Computed values

gas-phase formation of MoO(C2H5)Cl3 and Al(C2H5)2Cl from MoOCl4 and Al(C2H5)3 via ligand exchange; ωB97M-V//ωB97X-D3(BJ) (remark: not checked against measurements); reaction enthalpy at 298 K -114.1 kJ/mol; Gibbs energy of reaction at 100 °C and 1 bar -116.4 kJ/mol; Gibbs energy of reaction at 200 °C and 1 bar -117.4 kJ/mol; Gibbs energy of reaction at 300 °C and 1 bar -118.4 kJ/mol; Gibbs energy of reaction at 400 °C and 1 bar -119.5 kJ/mol
amorphous In-Zn oxide (In:Zn = 1:5), Zn atom (bonded to 4 O; 2.45 Å from the defect) at interstitial H (charge -1; as a hydroxyl; nearest metals Zn at 2.4 Å, Zn at 2.5 Å, Zn at 2.5 Å, Zn at 2.6 Å and Zn at 2.7 Å); HSE06 on r2SCAN geometries (remark: such values missed their lab check; a learned potential made the glass; metals trap two of the electrons, and in HSE06 such forms are almost never as stable as charge +1; includes a lasting rearrangement of the glass); quadrupole coupling C_Q of ⁶⁷Zn 36.9 MHz